r²SCAN+rVV10 predicts that C7H7N3O3 [Pmn21] has a mean Bader basin volume (C) of 10.0 Å³, a mean Bader basin volume (H) of 5.0 Å³, a mean Bader basin volume (O) of 16.0 Å³ and a mean Bader basin volume (N) of 12.3 Å³.
r2SCAN predicts that Rb2RuTe3O12 [R-3m] has a mean Bader basin volume (Rb) of 27.3 Å³, a mean Bader basin volume (Ru) of 10.6 Å³, a mean Bader basin volume (Te) of 8.6 Å³ and a mean Bader basin volume (O) of 14.1 Å³.
r2SCAN gives LaCo13 [Fm-3c] a mean Bader basin volume (La) of 19.9 Å³ and a mean Bader basin volume (Co) of 12.0 Å³.
r2SCAN gives HfNbCu2Si4 [P4mm] a mean Bader basin volume (Hf) of 13.3 Å³, a mean Bader basin volume (Nb) of 14.1 Å³, a mean Bader basin volume (Cu) of 11.9 Å³ and a mean Bader basin volume (Si) of 16.2 Å³.